Compound  Space group  Case  Functional  Result
InGaTe  P3m1, trigonal  (11-20) surface plane, t_film = 8.3 Å  TM  calculated bandgap 0.00 eV
Pb5CdSe3Te3  P1  neutral Pb vacancy (next to 1 Se and 5 Te), 24-atom cell, from the pure elements  DFT (r2SCAN)  defect formation enthalpy ΔH_f 2.26 eV
Fr2TlAlF6  Fm-3m, cubic  (110) surface plane, t_film = 12.9 Å  hybrid DFT (HSE06)  valence band maximum below the vacuum level 7.56 eV
V3Mo2Rh  P4/mmm, tetragonal  (101) surface plane, t_film = 11.5 Å  BEEF-vdW  density of electronic states g(E) within roughly 0.2 eV on either side of the Fermi level 0.957 states/eV per atom